First-principles data

Task: estimate the rev-vdW-DF2 result for a supported Mg_4 cluster on bare MgO(100) (most stable structure located, not reacted with the substrate) (remark: the same calculation in r2SCAN+rVV10 missed its lab check; a larger cell may hold a lower, longer shape).
Answer: cluster binding energy per atom vs. separated adatoms on the surface (positive = bound) 0.17 eV, energy to remove one atom from the cluster as an isolated adatom 0.44 eV, energy per atom relative to the bulk metal 0.84 eV, per-atom atomisation energy of the adsorbed cluster into gas-phase atoms, leaving the clean slab 0.53 eV and energy required to break up into separate 2- and 2-atom clusters on the surface 0.69 eV

Q: What does harmonic transition-state theory on r²SCAN+rVV10//rev-vdW-DF2 give for the loss of one H atom from adsorbed CH3CH(CH3)OH to the Ru(0001) surface, leaving CH3CH(CH3)O* and H*, at a CH2CHCH2 precoverage of 2.9 per nm² (surface cell area 1.02 nm²) (remark: the same calculation in rev-vdW-DF2 missed its lab check on clean surfaces' barriers; any barrier to entering the layer is left out; may be too fast, as any rise to the separated fragments isn't counted)?
A: The log10 of the reactive sticking probability at 300 °C, assuming no blocking by the layer is -0.1.